First-principles data

Calculations on Y6Rh5Pd intermetallic (Cmmm) with HISS yield a theoretical band gap of 0.00 eV.

Experiment gives ZnSiAs2 (I-42d) a band gap of 1.7 eV (chalcopyrite, 300 K, direct). With DD-RSH-CAM, we obtain for chalcopyrite ZnSiAs2 a theoretical band gap of 1.73 eV.

With r²SCAN, we obtain for Sc5SeS5(100) (C2/m) (10.9 Å thick film) a theoretical band gap of 0.00 eV.

With HSE, we obtain for the (101) surface of V5S4 (I4/m) (5.9 Å film) a theoretical band gap of 0.00 eV.

With BEEF-vdW, we obtain for the (100) surface of Au3SbBi2 (Cmcm) (20.4 Å film) a theoretical band gap of 0.00 eV.

With WC, we obtain for PbGe3STe3 (Cm) a theoretical band gap of 0.34 eV.

With r²SCAN, we obtain for the (101) surface of Au2SiTe4 (I-42m) (5.2 Å film) a theoretical band gap of 0.00 eV.

Calculations on ordered Si0.5Ge0.5S2 (I4_1/a) with RS-DDH yield a theoretical band gap of 2.51 eV.

With HISS, we obtain for Ca6Mg2O (calcium magnesium oxide) (Fm-3m) a theoretical band gap of 0.00 eV.

With HSE, we obtain for the (11-20) surface of CsPbTlBr6 (P312) (7.5 Å film) a theoretical band gap of 2.92 eV.

With HSE, we obtain for Ti2MoFe intermetallic (P4/mmm) a theoretical band gap of 0.00 eV.

Calculations on BaSrMgAs2 (barium strontium magnesium arsenide) (Cmc2_1) with r²SCAN yield a theoretical band gap of 1.31 eV.

With HSE, we obtain for the (110) face of Mg4Ga2N (magnesium gallium nitride) (I4_1/amd) (6.0 Å thick film) a theoretical band gap of 0.00 eV.

Calculations on a thin film exposing the (11-20) face of TaNi2P2 (tantalum nickel phosphide) (~15 Å thick, indexed on the ordered crystal's axes, outermost Ni replaced by Pt) with vdW-DF-C09 yield a theoretical band gap of 0.00 eV.

With HSE, we obtain for the (100) surface of Y4N3 (I4/mmm) (4.9 Å film) a theoretical band gap of 0.00 eV.

Calculations on the (110) face of NaLi2Sb (sodium lithium antimonide) (Fm-3m) (16.7 Å thick film) with HISS+SOC yield a theoretical band gap of 1.41 eV.

Calculations on ScNiSi3 (scandium nickel silicide) (Cmmm) with r²SCAN yield a theoretical band gap of 0.00 eV.

Calculations on K2SiF2Br2Cl2 (Fmmm) with DFT-LDA yield a theoretical band gap of 3.65 eV.

With HSE, we obtain for the (010) surface of Na5InO4 (Pmmn) (3.8 Å film) a theoretical band gap of 2.00 eV.

With HSE, we obtain for the (010) surface of Hf2TiMoN2 (Amm2) (14.9 Å film) a theoretical band gap of 0.00 eV.

With HSE, we obtain for MoPt2S5Te (Cm) a theoretical band gap of 0.82 eV.

With optB88-vdW, we obtain for the (100) surface of Y3Cu2 (Cmmm) (6.6 Å film) a theoretical band gap of 0.00 eV.

With HSE, we obtain for Cu2GeSSe2(100) (Cmc2_1) (5.8 Å thick film) a theoretical band gap of 1.87 eV.

In experiments on bulk U3Si (I4/mcm), the band gap is 0 eV (metallic, no gap). Calculations on tetragonal U3Si(101) (9.7 Å thick film) with HSE03 yield a theoretical band gap of 0.00 eV.